Q: What does PBE0-D3(BJ)/SMD//B3LYP-D4 give for the aqueous cleavage of the Al-P bond of AlCl2(H2O)-PH2 (a cluster model of AlP) by H3PO4 (3 further explicit waters, etchant at 1 mol/L, a path on which the metal first binds the new group) (remark: this method missed its lab check; the change with temperature is unreliable; the vibrations don't confirm a saddle; the metal has fewer neighbors than in many solids, so may react far more easily than its film; the metal may hold too few waters; ωB97M-V's barriers on metals are below measured ones)?
A: The log10 of the reaction rate per bond in 1/s from the Eyring equation at 80 °C with 1 M etchant is 7.1 and the log10 of the reaction rate per bond in 1/s from the Eyring equation at 160 °C with 1 M etchant is 8.1.

Task: estimate the LAK on r²SCAN geometries result for an O atom (bonded to 3 In and 1 Ga; 3.18 Å from the defect) at interstitial H (charge -1; as H on metal; nearest metals Ga at 1.6 Å, Ga at 2.0 Å, Ga at 2.9 Å, Ga at 3.0 Å and In at 3.1 Å) in a-InGaO (In:Ga = 1:2) (remark: such values missed their lab check; a learned potential made the glass; usually not the lowest form at this charge; the sign means little, as η is near 1).
Answer: ¹⁷O NMR quadrupolar coupling parameter C_Q 1.95 MHz

Q: What does ωB97X-D3(BJ) give for the transition state of the gas-phase protolysis MoCp2Cl2 + HCOOH → Mo(HCOO)Cp2Cl + HCl (singlet pathway) (remark: spin-contaminated)?
A: The breaking Mo–Cl bond length is 3.76 Å, the Mayer bond order of the breaking Mo–Cl bond is 0.11, the breaking H–O bond length is 1.02 Å, the Mayer bond order of the breaking H–O bond is 0.80, the incipient Mo–O bond distance is 3.88 Å and the Mayer's bond order for the nascent molybdenum-oxygen bond is 0.00.

Q: What does PBEsol on HSE06 geometries give for Y on Ge's site in diamond-cubic Ge in Fd-3m (at the measured lattice, charge 0, spin 1/2, about C3v symmetry, nucleus: Ge with 4 Ge at 2.46 to 2.52 Å, 2.52 Å from the atom with the most spin, mean of 3 alike) (remark: this charge is never the stable one; probably depends on the cell's size; sensitive to the k-mesh)?
A: The Voronoi atomic spin population ρ is 0.027 electrons.

Q: What does r²SCAN give for a N-on-B antisite defect in h-BN in P6₃/mmc, No. 194 (charge state +2, D3h symmetry, experimental lattice parameters)?
A: The average distance between the defect N atom and 3 neighboring N atoms is 1.348 Å and the total spin magnetic moment is 0 μ_B.

Task: estimate the r²SCAN+rVV10 result for the ligand transfer F* + In(CH3)3 → CH3* + InF(CH3)2, which hands CH3 to a top Al atom (originally bonded to 6 F) on α-AlF₃(011̄2) at its sixfold-coordinated site (A = 1.92 nm² per surface cell).
Answer: C-Al distance of the newly formed bond in the product 1.95 Å

Q: What does r²SCAN with half a core hole give for an O atom (of a hydroxyl; neighbours In at 2.15 Å (which has 6 O), In at 2.17 Å (5 O), In at 2.40 Å (6 O); H at 0.994 Å; 0.99 Å from the defect) at interstitial H (charge +1; as a hydroxyl; nearest metals In at 2.6 Å, Ga at 2.6 Å, In at 2.7 Å, In at 3.1 Å and In at 3.2 Å) in amorphous In-Ga-Zn oxide (In:Ga:Zn = 2:1:3) (1 eV broadening, energy scale calibrated to ZnO's measured peak) (remark: such values missed their lab check; a learned potential made the glass; includes a lasting rearrangement of the glass)?
A: The oxygen K-edge photoabsorption onset (defined by σ reaching 0.25 Mb) is 533.12 eV, the O K-edge XAS centroid (528–548 eV) is 540.18 eV, the O K-edge XAS peak position (1st of 3 peaks) is 534.3 eV, the O K-edge photoabsorption peak location (no. 2 of 3) is 535.8 eV and the energy position of peak 3 of 3 in the O K-edge absorption spectrum is 540.5 eV.

Q: What does ωB97M-V/C-PCM//B3LYP-D4 give for B–O bond cleavage in B(OH)₂-OSi(OH)₃ (a borosilicate glass cluster model) by H₃PO₄ in aqueous solution (1 explicit waters beyond the reactants, c(etchant) = 1 mol/L, associative) (remark: this method missed its lab check)?
A: The activation free energy at 25 °C (largest rise from the reactants or any earlier minimum) is 53.8 kJ/mol and the log10 of the reaction rate per bond in 1/s from the Eyring equation at 25 °C with 1 M etchant is 3.4.